Computed values

beta-silicon nitride (space group P6$_3$/m), arsenic-on-silicon substitution (AsSi), charge 0, spin 1/2, about Cs symmetry, nucleus: N with 2 Si at 1.68 to 1.71 Å and 1 As at 1.93 Å, 1.93 Å from the atom with the most spin, mean of 2 alike by DD-PBE0 on HSE06 geometries (remark: this charge is never the stable one) → isotropic ¹⁴N hfcc 92.0 MHz, ¹⁴N anisotropic hyperfine constant b (A∥ = a + 2b) 11.0 MHz, C$_Q$(¹⁴N) -2.52 MHz, net spin within the atom's Voronoi cell 0.224 electrons
wurtzite GaN (space group P63mc), vacancy of Ga next to a vacancy of N, charge +2, spin 1, about Cs symmetry, nucleus: N with 3 Ga at 1.87 to 1.89 Å, 3.39 Å from the atom with the most spin by PBEsol on HSE06 geometries → isotropic ¹⁴N hfcc 13.7 MHz, ¹⁴N anisotropic hyperfine constant b (A∥ = a + 2b) 6.48 MHz, C$_Q$(¹⁴N) 0.45 MHz, net spin within the atom's Voronoi cell 0.292 electrons
2H-aluminum nitride, aluminum antisite on the nitrogen site (AlN), charge +3, spin 1/2, about C1 symmetry, nucleus: N with 4 Al at 1.87 to 1.92 Å, 2.8 Å from the atom with the most spin by PBEsol on HSE06 geometries (remark: this charge is never the stable one) → isotropic ¹⁴N hfcc 19.2 MHz, ¹⁴N anisotropic hyperfine constant b (A∥ = a + 2b) 2.65 MHz, C$_Q$(¹⁴N) 0.39 MHz, net spin within the atom's Voronoi cell 0.057 electrons
Si2N2O (space group Cmc21), B on Si's site next to a vacancy of O, charge 0, spin 1/2, about C1 symmetry, nucleus: N with 3 Si at 1.72 to 1.73 Å, 1.73 Å from the atom with the most spin by HSE06 → isotropic ¹⁴N hfcc 22.5 MHz, ¹⁴N anisotropic hyperfine constant b (A∥ = a + 2b) 3.47 MHz, C$_Q$(¹⁴N) -2.13 MHz, η$_Q$ 0.13, net spin within the atom's Voronoi cell 0.069 electrons, s contribution to the site's PAW-sphere spin magnetisation 0.008 electrons